Simulation summary

With ωB97M-V//ωB97X-D3(BJ), we obtain for the precursor complex in the gas-phase ligand metathesis of Pt(CH₂CHCH₂)₂ with BH₃ giving PtH(CH₂CHCH₂) and BH₂CH₂CHCH₂ (S = 0) (remark: not checked against measurements) an enthalpy relative to the separated reactants at 298 K of -41.1 kJ/mol.
With r2SCAN+rVV10, we obtain for Sb4 cluster adsorbed on clean GaAs(110) (lowest-energy geometry found, no chemical reaction with the support) (remark: this method missed its lab check) a cluster binding energy per atom vs. separated adatoms on the surface (positive = bound) of 0.90 eV, an E_detach (one atom to an isolated adatom) of 1.74 eV, an E_b/n relative to isolated gas-phase atoms (positive = bound) of 2.81 eV and an E_frag (2 + 2 atoms, fragments adsorbed) of 1.89 eV.
Calculations on the homogeneous gas reaction MoCl₅ + SiHCl → Mo(SiHCl₂)Cl₄ (bond insertion) with PW6B95-D3(BJ)//ωB97X-D3(BJ) (remark: the same calculation in ωB97M-V missed its lab check on transition metals' reaction enthalpies; an atom bridges the metal and another atom in the product) yield a reaction enthalpy ΔH_r (298 K) of -255.5 kJ/mol.
With r²SCAN, we obtain for heavily mercury-doped InAs (F-43m, 1.1×10²¹ dopant atoms/cm³ on 6.25% of the indium sites) (regular array of uncharged dopant atoms, r2SCAN+rVV10-optimized cell of the undoped host, spin-orbit effects omitted) (remark: not checked against measurements) a hole–dopant scattering potential (rms matrix element × cell volume) for states 0.73 Å⁻¹ apart and 0.26 eV from the band edge of 99 eV Å³.
With HSE06 on r2SCAN geometries, we obtain for the recoil ejection of H from the surface of bare p(2×2) buckled-dimer (100) surface of germanium modified by adding 4.7 HCl per square nanometer (momentum imparted along the outward normal to H lying 0.50 Å below the uppermost atom and held to the surface by 1 H-Ge bond, 1.28 nm² surface cell at 0 K) (remark: the same calculation in r2SCAN missed its lab check on differences between elements' cohesive energies) an energy cost of removing a neutral hydrogen atom with all atomic positions fixed of 3.23 eV.
With dielectric-dependent range-separated hybrid r2SCAN, we obtain for vanadium on Mo's site beside O on Se's site in free-standing monolayer 2H-MoSe2 (remark: a charge is only barely stable; such values missed their lab check) a donor level (1+/0) above E_v of 0.11 eV, a donor level (1+/0) below E_c of 2.33 eV and a position of the +1/0 defect transition level relative to E_vac of -5.88 eV.
With r2SCAN+rVV10, we obtain for the band of the O-H stretch of hydrogen-bonded OH bonded to Si (one mode per cell) at the reacting site after the step In-O-H* + HfCl4 → In-O-HfCl3* + HCl (earlier: InMe3 binds at O-H and loses Me as CH4, then H2O replaces the grafted group's Me with OH, releasing CH4 (twice)) on OH-terminated α-cristobalite SiO₂(101) with 4.9 single Si-OH groups per nm² (cell area 1.6 nm²) (remark: the product may have lower forms) a mean internuclear distance r of the bonds taking part in the stretch of 0.988 angstrom, a longitudinal Cartesian force constant between the bonded atoms of 37.5 eV/Å² and a H···O hydrogen bond distance of 1.70 angstrom.
With HISS, we obtain for Sc on Hf's site in HfSiO4 (I41/amd) (net spin 1 μB at charge 0 and 0 μB at charge -1) (remark: the same atoms are lower as another defect; from an extrapolated curve; such barriers missed their lab check, and real ones can be far lower) a classical hole capture barrier at charge -1 from the configuration coordinate diagram of 0.04 eV and a Marcus hole-capture barrier, q = -1 of 0.06 eV.